r²SCAN+rVV10//rev-vdW-DF2 predicts that atomic F adsorbed on Mo(321) precovered with 5.4 F per nm² (1.11 nm² cell) (remark: the same calculation in rev-vdW-DF2 missed its lab check on clean surfaces) has an E_ad (negative = bound) of -5.08 eV and a change in E_ads with respect to the pristine surface (positive = less strongly bound) of 0.72 eV.

transition-state theory with Eckart tunneling on ωB97M-V//ωB97X-D3(BJ) predicts that the gas-phase ligand-exchange reaction MoBr4 + SiH2Cl2 → MoBr3Cl + SiH2BrCl (remark: not checked against measurements) has a log10 of the high-pressure-limit rate constant (cm³ molecule⁻¹ s⁻¹) at 100 °C of -26.1, a log10 of the high-pressure-limit rate constant (cm³ molecule⁻¹ s⁻¹) at 200 °C of -23.6, a log10 of the high-pressure-limit rate constant (cm³ molecule⁻¹ s⁻¹) at 300 °C of -22.0 and a log10 of the high-pressure-limit rate constant (cm³ molecule⁻¹ s⁻¹) at 400 °C of -20.8.

r²SCAN on r²SCAN+rVV10 geometries gives the reaction Si-O + NH3 → Si-NH2 + H-O of one molecule with one Si-O bond in amorphous-phase MgSiO3 (at one 1.61 Å bond picked as typical, with the attacked Si bonded to 4 O, and the leaving O to 1 Si and 3 Mg at angles of 82°, 99° and 113° to the bond) (remark: not checked against measurements; a learned potential made the glass; other bonds change too; the search is unsure in glasses with a metal) an energy of the pre-reaction complex relative to the gas-phase molecule and the bare glass of 1.09 eV.

ωB97M-V//ωB97X-D3(BJ) gives gaseous GaMeEt (name: ethyl(methyl)gallium) (remark: not checked against measurements) a first vertical ionization energy of 6.88 eV, an AIE of 5.82 eV, a VEA of 0.60 eV, an adiabatic EA of 1.02 eV and an anion vertical detachment energy of 1.28 eV.

RPBE-D3//r²SCAN+rVV10 gives acetone adsorbed on amorphous SiO2 with 2.1 OSiMe3 and 2.1 OH per nm² (coverage 0.69 per nm², intact) (remark: not checked against measurements; distant slab atoms move, so it may depend on the cell's size; one small patch, and a learned potential made the glass; the surface is metastable, as it has a lower form; at best metastable, as a reacted form is lower in r2SCAN+rVV10) an energy of adsorption, negative when adsorption is favorable of -0.60 eV.

HSE06 ΔSCF on r²SCAN+rVV10 geometries predicts that a surface Ga atom (bonded to 5 O; 4.4 Å below the adsorbate-free surface's top heavy atom) beside intact adsorbed AlMe2Cl on amorphous InGaZnO4 with 6.9 OH groups/nm² (coverage 0.86 per nm²) (remark: its lab check passed, but had no case like this; one small patch, and a learned potential made the glass; the surface is metastable, as it has a lower form; a bond of the surface opens) has a ΔE_B(Ga 2p3/2) relative to the substrate line of 0.33 eV.

LAK with a full core hole on r²SCAN geometries gives an O atom (neighbours In at 2.10 Å (which has 6 O), In at 2.11 Å (6 O), In at 2.17 Å (6 O), Zn at 2.34 Å (5 O)) in amorphous In-Ga-Zn oxide (In:Ga:Zn = 4:2:3) (defect-free, quenched sample 2, 1 eV broadening, energy scale calibrated to ZnO's measured peak) (remark: not checked against measurements; a learned potential made the glass) an O K-edge σ_abs at peak 1 of 2 of 0.93 Mb and an O K-edge XANES peak height (absolute cross section, 2nd of 2 peaks) of 0.87 Mb.

rev-vdW-DF2 gives the reaction AlH(CH3)2* → AlH(CH3)* + CH3* on Al/Ni-terminated NiAl(110) precovered with 8.5 CO per nm² (0.94 nm² cell) (remark: this method puts whole depositions too far uphill; the layer rearranges into a higher form than its reference, and a lower one may exist) a ΔE_rxn (species adsorbed separately) of 0.26 eV.

r²SCAN+rVV10 + harmonic transition-state theory on rescaled rev-vdW-DF2 geometries and vibrations gives inward diffusive transport of nitrogen at the stepped (211)-oriented Ir surface (1.4 N atoms/nm², from its most stable site on the surface to that up to 2.15 Å deep) a log₁₀[k(200 °C)/s⁻¹] of -13.9, a log₁₀[k(300 °C)/s⁻¹] of -9.3 and a log₁₀[k(400 °C)/s⁻¹] of -6.0.

HSE06 + Boltzmann transport with a constant mean free path predicts that LaNi2Sn2 (P4/nmm, no. 129) (r2SCAN structure) (remark: not checked against measurements) has a three-axis average of the transverse orbital MR at a field-mean free path product of 100 T nm of 2.1 %, a three-axis average of the transverse orbital MR at a field-mean free path product of 1000 T nm of 49 %, an ordinary (orbital) longitudinal magnetoresistance averaged over three axes at a field–mean-free-path product of 100 T nm of 0.75 % and an ordinary (orbital) longitudinal magnetoresistance averaged over three axes at a field–mean-free-path product of 1000 T nm of 11 %.

r²SCAN + T-matrix and Boltzmann transport gives Be_B in cubic boron arsenide (charge -1, no free-carrier scattering) (remark: this method missed its lab check on dopants that give free carriers) a defect concentration n_d that lowers κ_L by 10% at 300 K of 1.6e+18 cm⁻³ and a defect concentration n_d that lowers κ_L by 50% at 300 K of 1.8e+19 cm⁻³.

r²SCAN+rVV10 predicts that a Cl atom (in Cl2HSi; bonded to Si; accepting an H bond from O; one of 2 alike) of the adsorbed product of the step O-H* + SiHCl3 → O-SiHCl2* + HCl on hydroxylated α-Al2O3(0001), with 15.3 bridging OH per nm² (coverage 0.73 per nm²) (remark: the product may have lower forms) has a Cl-Si bond distance of 2.09 angstrom, an acceptor···H separation in the H bond accepted from O–H of 2.38 angstrom and a Δz above the uppermost heavy atom of the adsorbate-free surface of 2.7 angstrom.

TASK on r²SCAN+rVV10 geometries predicts that 2H-WS2 (P63/mmc) with a substitutional As_S density of 5.7×10²⁰ cm⁻³ (1.56% of the S sublattice) (bulk layered crystal, periodic array of neutral dopants, at the undoped r2SCAN+rVV10 lattice, no spin-orbit coupling) (remark: not checked against measurements) has a band velocity at the Fermi surface normalized to the undoped band's (corrected for the dopant array's band folding) of 0.97, a Bloch spectral weight of the unfolded band at the Fermi level E_F of 88 %, a site-projected band weight on As (Fermi surface) of 2.8 % and a Fermi-surface band character from the original atom on the dopant site, before substitution of 0.5 %.

r²SCAN on PBEsol geometries predicts that a random distribution of Al on the Ti sublattice of titanium aluminide (TiAl) (P4/mmm, no. 123) (2.9 per 100 lattice sites, or 6% of the Ti sites) has a rough proportion of the projected density of states (PDOS) at the Fermi energy due to titanium of 98 % and a rough proportion of the projected density of states (PDOS) at the Fermi energy due to aluminum of 2 %.

collision-limit rate theory on PW6B95-D3(BJ)//ωB97X-D3(BJ) gives the gas-phase ligand-exchange reaction ZrF4 + Al(C2H5)3 → Zr(C2H5)F3 + Al(C2H5)2F (remark: not checked against measurements; no saddle was found, and the real rate may be far lower; the pair may be trapped as a complex) a common logarithm of an upper bound on the second-order rate coefficient in cm³ molecule⁻¹ s⁻¹ at 100 °C in the infinite-pressure limit of -9.9, a common logarithm of an upper bound on the second-order rate coefficient in cm³ molecule⁻¹ s⁻¹ at 200 °C in the infinite-pressure limit of -9.7, a common logarithm of an upper bound on the second-order rate coefficient in cm³ molecule⁻¹ s⁻¹ at 300 °C in the infinite-pressure limit of -9.6 and a common logarithm of an upper bound on the second-order rate coefficient in cm³ molecule⁻¹ s⁻¹ at 400 °C in the infinite-pressure limit of -9.5.

r²SCAN+rVV10 predicts that ZrO2, polar orthorhombic phase (Pca21) ((011) film at 0% biaxial strain, single domain, axis 1 the long one and 3 along the polarization as counted from fluorite) (remark: not checked against measurements) has an elastic stiffness C11 of 379 GPa, an elastic stiffness C22 of 389 GPa, an elastic stiffness C33 of 375 GPa, an elastic stiffness C23 of 126 GPa, an elastic stiffness C13 of 111 GPa and an elastic stiffness C12 of 148 GPa.

DD-PBE0 + transition-state theory with r²SCAN prefactors gives oxygen vacancy in amorphous In–Ga–Zn–O (In:Ga:Zn = 1:3:6) (154-atom sample no. 4) (remark: a learned potential made the glass; not checked against measurements; corrected for the glass's own relaxation) a trap-limited defect diffusivity at 100 °C as log10(D in cm²/s), E_F at the CBM, trapping in charge state 0 of -30.2, a trap-limited defect diffusivity at 200 °C as log10(D in cm²/s), E_F at the CBM, trapping in charge state 0 of -24.0, a trap-limited defect diffusivity at 300 °C as log10(D in cm²/s), E_F at the CBM, trapping in charge state 0 of -19.9 and a trap-limited defect diffusivity at 400 °C as log10(D in cm²/s), E_F at the CBM, trapping in charge state 0 of -16.9.

harmonic transition-state theory on r²SCAN+rVV10//rev-vdW-DF2 gives the reaction HBr* → Br* + H* on Si-terminated C54-TiSi2(111) precovered with 18.4 Si per nm² (1.36 nm² cell) (remark: the same calculation in rev-vdW-DF2 missed its lab check on clean surfaces' barriers; the surface itself rearranges; the layer rearranges into a lower form than its reference; an adsorbed state may be short-lived; the layer is metastable; a lower path, on which other bonds change too, may exist) a log₁₀ of the forward rate constant k_f (s⁻¹) at 200 °C of 7.8, a log₁₀ of the forward rate constant k_f (s⁻¹) at 300 °C of 8.5, a log₁₀ of the forward rate constant k_f (s⁻¹) at 400 °C of 9.1 and a log10 of the reverse rate constant in s⁻¹ at 300 °C, per site at unit coverages of -7.7.

r²SCAN+rVV10 gives the band of the bend of OH bonded to two Hf (the lower in wavenumber of 2 such; one mode per cell) at the reacting site after the step O-H* + SiMe2(NMe2)2 → O-SiMe2(NMe2)* + HNMe2 on hydroxylated monoclinic HfO2(-111), with 2.3 terminal OH and 2.3 bridging OH per nm² (1.3 nm² cell) (remark: not checked against measurements; the product may have lower forms) an IR intensity per cell with the field normal to the surface of 7.7 km/mol.

r²SCAN ΔSCF on r²SCAN+rVV10 geometries gives a surface O atom (bonded to Ru, and to B of the adsorbate; 0.9 Å above the adsorbate-free surface's top heavy atom) beside reacted BCl3 (split into BCl2 (on O and Ru) and Cl (on Ru)) on Ru(0001), with a quarter layer of O in hcp hollows (2×2) (coverage 0.99 per nm²) (remark: its lab check passed, but had no case like this; other products may be lower) an O 1s binding energy (referenced to the Fermi level, calibrated to one measured line) of 530.43 eV.

PBEsol predicts that the band of the symmetric Si-H stretch of SiH2 bonded to C and Ge (one mode per cell) at the reacting site after the step SiH3CH3(g) → SiH2CH3* + H* (at neighbouring atoms of two dimers in one row (bare Ge and bare Ge)) on bare silicon (001) surface with a 2×1 reconstruction (2.4 nm² cell) (remark: not checked against measurements; the product may have lower forms; rough, from few k-points) has a per-cell infrared absorption intensity summed over x and y in the surface plane of 21 km/mol.

RPBE//rev-vdW-DF2 gives the reaction MoO2Br* → MoOBr* + O* on Si-terminated Mo3Si(110) (remark: this method puts whole depositions too far uphill) a ΔE_rxn (species adsorbed separately) of 0.07 eV.

B3LYP-D4/C-PCM gives the first transition state in the aqueous cleavage of the Si-N bond of Si(NH2)3-N(SiH3)2 (a cluster model of silicon nitride) by acetic acid (3 further explicit waters, etchant at 1 mol/L, associative path; at this point: Si-O forms) a Si–N distance to the leaving group of 1.711 angstrom, an abs(ν_imag) of 64 1/cm, a r(Si–O, forming) of 3.036 angstrom and an entering group–reaction centre–leaving group angle of 86 degrees.

r²SCAN-D4/SMD//B3LYP-D4 predicts that the aqueous cleavage of the Ge-O bond of Ge(OH)3-OH by H2O2 (keeping its O-O bond) (3 further explicit waters, etchant at 1 mol/L, associative path) (remark: this method missed its lab check) has an activation free energy at 25 °C (largest rise from the reactants or any earlier minimum) of 43.9 kJ/mol and a decadic logarithm of the Eyring–Polanyi rate per bond in s⁻¹ at 25 °C with etchant at 1 mol dm⁻³ of 5.1.

HSE06 predicts that a missing O atom near the interface of Al2O3 with 4H-SiC(0001) (3.4 Å into the amorphous Al2O3 from interface 1, the Si face, (0001), of 4H-SiC against Al2O3, at a site bonded to 3 Al) (remark: one site in one model) has a net magnetic moment (spin only) in charge state +2 of 0.00 Bohr magnetons and a smallest Al-Al interatomic distance across the vacant site (charge state +2) of 3.98 angstrom.

r2SCAN predicts that the (C_i + H_i) complex in 4H-silicon carbide (4H polytype, charge +1, Cs symmetry, atom: the defect's C, with 1 H, 1 C and 2 Si as neighbours) has an on-site force constant along the stiffest axis (all other atoms fixed) of 59.8 eV/Å², an intermediate principal value of the onsite force-constant tensor Φ_ii (all other atoms clamped) of 37.7 eV/Å² and a smallest eigenvalue of the on-site force-constant matrix with all other atoms held fixed of 24.7 eV/Å².

PBE0-D3(BJ)//ωB97X-D3(BJ) predicts that the gas-phase dissociation Rh(C5Me5)(CO)2 → Rh(C5Me5)(CO) + CO (remark: not checked against measurements; a ground state's spin is unsure) has a bond strength (BDE, 0 K) of 2.42 eV.

scalar-relativistic r²SCAN gives an isolated system of one neutral zirconium atom and one neutral gold atom (lowest electronic state found, spin-unrestricted) a net number of unpaired electrons at 0.35 Å of 1, a net number of unpaired electrons at 0.4 Å of 3, a net number of unpaired electrons at 0.45 Å of 3, a net number of unpaired electrons at 0.5 Å of 5, a net number of unpaired electrons at 0.6 Å of 5 and a net number of unpaired electrons at 0.7 Å of 3.

RPBE//r²SCAN+rVV10 predicts that the etch step (*Si)SiCl3 → *SiCl + SiCl2(g) (SiCl2 leaving; once the site has reacted with 2 HCl) on Si0.5Ge0.5(100) (2×1) reconstruction with one Cl on each atom of the dimers (1.22 nm² cell) (remark: r2SCAN+rVV10 missed its lab check on desorption; includes the strain of a crowded layer; one random arrangement of the alloy) has a ΔE_r for forming the separated products of -0.07 eV and an E_des of the gaseous product of -0.43 eV.

ωB97M-V/SMD//B3LYP-D4 with no outer waters gives the aqueous conversion of [In(H2PO4)2(H2O)4]⁺ (octahedral, singlet, ligand bound by 2 phosphoryl O, protonated at phosphoryl O ×4) to [In(H2PO4)2(H2O)3]⁺ (octahedral, singlet, ligand bound by 3 phosphoryl O, protonated at phosphoryl O ×4) (balanced by liquid water; ligand, in any protonation state: phosphate) (remark: not checked against measurements) a standard Gibbs free energy change at 25 °C of 14.4 kJ/mol.

binary-encounter-Bethe (BEB) theory on Hartree-Fock orbitals with an ωB97M-V threshold gives gaseous IrF(CO) (name: carbonylfluoroiridium) (remark: not checked against measurements; Hartree-Fock's electronic state may differ from DFT's) a σ_ion (total, electron impact, 12 eV) of 0.197 Å², a σ_ion (total, electron impact, 15 eV) of 0.893 Å², a σ_ion (total, electron impact, 20 eV) of 2.45 Å², a σ_ion (total, electron impact, 30 eV) of 5.19 Å², a σ_ion (total, electron impact, 50 eV) of 7.72 Å² and a σ_ion (total, electron impact, 70 eV) of 8.57 Å².

HSE06 predicts that N-doped amorphous In-Ga-O (one N_O, In:Ga = 3:1) (mean over 4 sites with 3 In + 1 Ga around the defect's anion, Fermi level at the conduction band minimum, against ½N2 and ½O2) (remark: a learned potential made the glass; not checked against measurements, and a related check on crystals missed; a single hole may be bound too weakly) has a formation energy in charge state 0 of 4.92 eV.